First-principles data

Within PBEsol, TaCrMoC₃ (space group P3m1) (biaxially strained by -2% in the (0001) plane) is found to have a magnetic moment per atom of 0.24 μB/atom.

Within PBEsol, MnFe (space group Pm-3m) is found to have a density of states within about 0.2 eV of the Fermi energy of 1.080 states/eV per atom, an avg. Fermi velocity vF of 3.172 10⁵ m/s, a near-EF spin polarization of 54.42 % and a maximum site-projected spin moment of 1.598 μB.

Pb2ZrTiO6 (space group Amm2) was studied in MS2, where its calculated E_gap equals 2.28 eV.

anatase TiO₂ (space group I4₁/amd) (shear strain of +1.5% between the [100] and [001] directions) was studied in PBEsol, where its wavenumber of the lowest-lying optical phonon at the Brillouin zone centre (negative if imaginary) equals 140.3 cm⁻¹, its ε∞ (isotropic average) equals 6.716 and its long-wavelength refractive index n∞ averaged over polarisation directions equals 2.591. Experimentally, unstrained TiO2 (anatase, I41/amd) has an electronic permittivity of 6.25 (at 600 nm) and a refractive index of 2.54 (at 589 nm, mean of principal indices).

Within PBEsol, γ-TiCu (space group P4/nmm) (at 3 GPa) is found to have a density of states within about 0.2 eV of the Fermi energy of 0.589 states/eV per atom and an avg. Fermi velocity vF of 4.011 10⁵ m/s.

Ba2FeNbO6 (space group P4/mmm) (P4/mmm order with 67% unlike pairs) was studied in RPBE, where its atomic volume equals 14.2 Å3/atom.

Within PBEsol, FeNiZnPb (space group P4mm) is found to have a magnetic moment per atom of 0.65 μB/atom.

Within PBEsol, a two-dimensional crystal of Cs₂O is found to have an electron affinity χ of 1.06 eV.

Co₃Ni₁₁As₄P₃ (space group P6̄) was studied in PBE, where its formation energy from the elements equals -0.32 eV/atom.

Within rigid-ion Morse (force field), SnSi3O8 (space group P2/m) (+3.6% shear strain between [010] and [100]) is found to have a strain energy per atom of 3.200 meV atom⁻¹ and a τ of 3.383 GPa.

Within PBEsol, ScCo₃C (space group Pm3̄m) is found to have a Voigt–Reuss–Hill shear modulus of 108.8 GPa, a modulus of elasticity (Hill average) of 282.8 GPa, an elastic constant C11 of 433.8 GPa, an elastic constant C12 of 136.0 GPa, an elastic constant C44 of 88.00 GPa and a polycrystalline Poisson's ratio ν (Hill average) of 0.300.

Within PBE+D3(BJ), Hg₃S₂Te (space group C2) (biaxially strained by +1.2% in the (100) plane) is found to have a first-shell Hg bond distance (max.) of 2.456 Å and a (100) out-of-plane strain of -1.043 %.

Within PBE, BaHfNi₄Al₆ (space group P6/mmm) (+2.4% equibiaxial strain in (0001), other strain components zero) is found to have a density of states within about 0.4 eV of the Fermi energy of 0.634 states/eV per atom.

SiGe₅C₂ (space group P3m1) was studied in optB86b-vdW, where its density of states within about 0.2 eV of the Fermi energy equals 0.210 states/eV per atom.

Within rev-vdW-DF2, monoclinic TaTe₂ (space group C2/m) (biaxially strained by -0.5% in the (001) plane) is found to have a density of states within about 0.2 eV of the Fermi energy of 0.370 states/eV per atom, a strain energy per atom of 0.436 meV atom⁻¹ and an average in-plane stress (σxx + σyy)/2 (tensile > 0) of -0.536 GPa.

Si3C2Ge (space group P3m1) (at 8 GPa) was studied in PBEsol, where its calculated E_gap equals 0.00 eV.